{"formula": "Ir3Hf5Y2", "sg": "#36", "xc": "r2SCAN", "average net Bader charge per Y atom [e]": 1.49, "average net Bader charge per Hf atom [e]": 1.23, "average net Bader charge per Ir atom [e]": -3.05}
{"formula": "ZnCoMn", "sg": "#107", "xc": "r2SCAN", "average net Bader charge per Mn atom [e]": 0.45, "average net Bader charge per Co atom [e]": -0.35, "average net Bader charge per Zn atom [e]": -0.10}
{"formula": "RhRu2V", "sg": "#123", "xc": "r2SCAN", "average net Bader charge per V atom [e]": 1.23, "average net Bader charge per Ru atom [e]": -0.32, "average net Bader charge per Rh atom [e]": -0.59}
{"formula": "EuKP4O12", "sg": "#4", "xc": "r2SCAN", "average net Bader charge per K atom [e]": 0.89, "average net Bader charge per Eu atom [e]": 2.32, "average net Bader charge per P atom [e]": 3.88, "average net Bader charge per O atom [e]": -1.56}
{"formula": "chalcostibite-type copper antimony diselenide", "xc": "r²SCAN+rVV10", "average net Bader charge per Cu atom [e]": 0.43, "average net Bader charge per Sb atom [e]": 0.91, "average net Bader charge per Se atom [e]": -0.67}
{"formula": "SnGaPt6", "sg": "#123", "xc": "r2SCAN", "average net Bader charge per Pt atom [e]": -0.37, "average net Bader charge per Ga atom [e]": 1.00, "average net Bader charge per Sn atom [e]": 1.24}
{"formula": "BaCdGaF7", "sg": "C2/c", "xc": "r2SCAN", "average net Bader charge per Ba atom [e]": 1.77, "average net Bader charge per Cd atom [e]": 1.53, "average net Bader charge per Ga atom [e]": 2.19, "average net Bader charge per F atom [e]": -0.78}
{"formula": "SnNi9Mn2", "sg": "#123", "xc": "r2SCAN", "average net Bader charge per Mn atom [e]": 0.68, "average net Bader charge per Ni atom [e]": -0.21, "average net Bader charge per Sn atom [e]": 0.55}
{"formula": "GaNiEr3S7", "sg": "#173", "xc": "r2SCAN", "average net Bader charge per Er atom [e]": 2.00, "average net Bader charge per Ni atom [e]": 0.81, "average net Bader charge per Ga atom [e]": 1.33, "average net Bader charge per S atom [e]": -1.16}
{"formula": "Rb2PbGeI6", "sg": "Fm-3m", "xc": "r²SCAN+rVV10", "average net Bader charge per Rb atom [e]": 0.89, "average net Bader charge per Pb atom [e]": 0.96, "average net Bader charge per Ge atom [e]": 0.76, "average net Bader charge per I atom [e]": -0.59}
{"formula": "Mn5Se8", "sg": "#164", "xc": "r2SCAN", "average net Bader charge per Mn atom [e]": 1.18, "average net Bader charge per Se atom [e]": -0.74}
{"formula": "MoFeMn2O6", "sg": "#1", "xc": "r²SCAN+U", "average net Bader charge per Mn atom [e]": 1.55, "average net Bader charge per Fe atom [e]": 1.90, "average net Bader charge per Mo atom [e]": 2.63, "average net Bader charge per O atom [e]": -1.27}
{"formula": "BiMg23La6", "sg": "#225", "xc": "r2SCAN", "average net Bader charge per La atom [e]": 1.05, "average net Bader charge per Mg atom [e]": -0.20, "average net Bader charge per Bi atom [e]": -1.63}
{"formula": "AgLaBaTe2S", "sg": "#63", "xc": "r²SCAN+rVV10", "average net Bader charge per Ag atom [e]": 0.11, "average net Bader charge per Ba atom [e]": 1.44, "average net Bader charge per La atom [e]": 1.78, "average net Bader charge per Te atom [e]": -1.07, "average net Bader charge per S atom [e]": -1.19}
{"formula": "Pd2Rh", "sg": "#71", "xc": "r2SCAN", "average net Bader charge per Rh atom [e]": 0.12, "average net Bader charge per Pd atom [e]": -0.06}
{"formula": "SnAlPt2Ca", "sg": "#129", "xc": "r2SCAN", "average net Bader charge per Ca atom [e]": 1.44, "average net Bader charge per Pt atom [e]": -1.88, "average net Bader charge per Al atom [e]": 1.89, "average net Bader charge per Sn atom [e]": 0.43}
{"formula": "Al7Mg12Ca2", "sg": "#147", "xc": "r2SCAN", "average net Bader charge per Ca atom [e]": 1.24, "average net Bader charge per Mg atom [e]": 1.36, "average net Bader charge per Al atom [e]": -2.69}
{"formula": "MoLiFr2F6", "sg": "#225", "xc": "r²SCAN+U", "average net Bader charge per Fr atom [e]": 0.94, "average net Bader charge per Li atom [e]": 0.95, "average net Bader charge per Mo atom [e]": 2.14, "average net Bader charge per F atom [e]": -0.83}
{"formula": "vivianite (Fe3(PO4)2·8H2O)", "xc": "r²SCAN+U+rVV10", "average net Bader charge per Fe atom [e]": 1.53, "average net Bader charge per H atom [e]": 0.63, "average net Bader charge per P atom [e]": 3.86, "average net Bader charge per O atom [e]": -1.40}
{"formula": "Ga2CaBr4", "sg": "#12", "xc": "r²SCAN+rVV10", "average net Bader charge per Ca atom [e]": 1.56, "average net Bader charge per Ga atom [e]": 0.65, "average net Bader charge per Br atom [e]": -0.72}
{"formula": "Pt6Co2Fe", "sg": "#69", "xc": "r2SCAN", "average net Bader charge per Fe atom [e]": 0.94, "average net Bader charge per Co atom [e]": 0.62, "average net Bader charge per Pt atom [e]": -0.36}
{"formula": "Zn2Ru2CaC", "sg": "#123", "xc": "r2SCAN", "average net Bader charge per Ca atom [e]": 1.42, "average net Bader charge per Ru atom [e]": -0.08, "average net Bader charge per Zn atom [e]": -0.11, "average net Bader charge per C atom [e]": -1.04}
{"formula": "BaAs2O6", "sg": "#193", "xc": "r2SCAN", "average net Bader charge per Ba atom [e]": 1.70, "average net Bader charge per As atom [e]": 2.86, "average net Bader charge per O atom [e]": -1.24}
{"formula": "MoLi3O4", "sg": "#59", "xc": "r²SCAN+U", "average net Bader charge per Li atom [e]": 0.90, "average net Bader charge per Mo atom [e]": 2.55, "average net Bader charge per O atom [e]": -1.31}
{"formula": "Co3Hf2Si5", "sg": "#36", "xc": "r2SCAN", "average net Bader charge per Hf atom [e]": 1.65, "average net Bader charge per Co atom [e]": -1.09, "average net Bader charge per Si atom [e]": -0.01}
{"formula": "Ra4NaSb3O12", "sg": "#229", "xc": "r2SCAN", "average net Bader charge per Na atom [e]": 0.89, "average net Bader charge per Ra atom [e]": 1.64, "average net Bader charge per Sb atom [e]": 2.94, "average net Bader charge per O atom [e]": -1.35}
{"formula": "KMg3PdAs3O12", "sg": "#15", "xc": "r2SCAN", "average net Bader charge per K atom [e]": 0.85, "average net Bader charge per Mg atom [e]": 1.78, "average net Bader charge per Pd atom [e]": 0.94, "average net Bader charge per As atom [e]": 2.84, "average net Bader charge per O atom [e]": -1.31}
{"formula": "Au3AgLa4", "sg": "#6", "xc": "r2SCAN", "average net Bader charge per La atom [e]": 1.42, "average net Bader charge per Ag atom [e]": -1.09, "average net Bader charge per Au atom [e]": -1.53}
{"formula": "cobaltite (cobalt arsenic sulfide)", "xc": "r2SCAN", "average net Bader charge per Co atom [e]": 0.44, "average net Bader charge per As atom [e]": 0.17, "average net Bader charge per S atom [e]": -0.60}
{"formula": "La2Ni4CuP3", "sg": "P-4m2", "xc": "r2SCAN", "average net Bader charge per La atom [e]": 1.55, "average net Bader charge per Ni atom [e]": -0.10, "average net Bader charge per Cu atom [e]": -0.09, "average net Bader charge per P atom [e]": -0.87}
{"formula": "HgLi2P4O12", "sg": "#14", "xc": "r2SCAN", "average net Bader charge per Li atom [e]": 0.92, "average net Bader charge per Hg atom [e]": 1.29, "average net Bader charge per P atom [e]": 3.87, "average net Bader charge per O atom [e]": -1.55}
{"formula": "Fe5O4F8", "sg": "#65", "xc": "r²SCAN+U", "average net Bader charge per Fe atom [e]": 2.07, "average net Bader charge per O atom [e]": -1.10, "average net Bader charge per F atom [e]": -0.74}